Computed values

Formula  Symmetry  System  Functional  Remark  Electron affinity [eV]
MgZn2S3  Imm2  (010) surface, 5.8 Å film  LDA  doubtful: the result may owe much to the strain of another method's geometry  4.07
ZnSb2  P4_32_12  (100) surface plane, 8.9 Å film  HSE06  -  3.85
B3N2P  I-4m2  (100) surface plane, 8.3 Å film  r²SCAN  -  4.28
CsHg2GaSe4  I222  (010) surface, 12.4 Å film  r²SCAN  -  3.85
YAgSe2  P-3m1  (10-10) surface, 13.9 Å film  HISS  -  3.87
titanium orthosilicate (TiSiO4)  P2_1/c  (001) surface plane, 9.5 Å film  LDA+U  -  4.27
stannite CuZn2InS4  I-42m  (100) surface plane, 8.1 Å film  HLE16  -  4.37
Al2BAs3  Imm2  (010) surface, 5.7 Å film  r²SCAN  -  4.46
Ca2CdAsSb  Cmc2_1  (100) surface plane, 4.4 Å film  HSE06  -  3.09
BaScAgS2Se  Cmcm  (110) surface plane, 3.8 Å film  r²SCAN+rVV10  -  3.42
Rb4SSe  P4/mmm  (101) surface plane, 4.5 Å film  MS0  -  0.93
SbAlTe3  P2_1/m  (010) surface plane, 8.1 Å film  EV93  -  3.60
Cd2HgS3  P3m1  (11-20) surface plane, 6.2 Å film  SCAN  -  4.32
BeZnTe2  Pmc2_1  (010) surface plane, 14.3 Å film  PBEsol  -  3.32
TeAsCl  P3m1  sheet, 2 layers  LDA  doubtful  3.75
KInGe2O6  C2/c  (001) surface plane, 5.4 Å film  r²SCAN+D3(BJ)-ATM  -  4.68